First-principles data

| compound | space group | case | method | remark | result |
|---|---|---|---|---|---|
| BaIr6Si4Ti | P6/mmm | - | r2SCAN | doubtful | D(E) averaged from about 0.4 eV below to about 0.4 eV above EF 0.554 states/eV per atom |
| Ti6AlSiC4 | P-6m2 | +3% biaxial strain in the (0001) plane | r2SCAN | doubtful: the average over energy may be far from the value at the Fermi level itself, and can even change the other way | D(E) averaged from about 0.4 eV below to about 0.4 eV above EF 0.307 states/eV per atom |
| Cu10ScSr | P6/mmm | +3% [0001] uniaxial strain | PBE | - | D(E) averaged from about 0.4 eV below to about 0.4 eV above EF 0.493 states/eV per atom; strain-induced change in total energy 5.827 meV per atom; uniaxial stress (tension positive) 3.919 GPa |
| TaNb2W3 | P2/m | - | PBEsol | - | D(E) averaged from about 0.4 eV below to about 0.4 eV above EF 0.675 states/eV per atom; energy difference ΔE with respect to the Amm2 ordered configuration -6.645 meV per atom |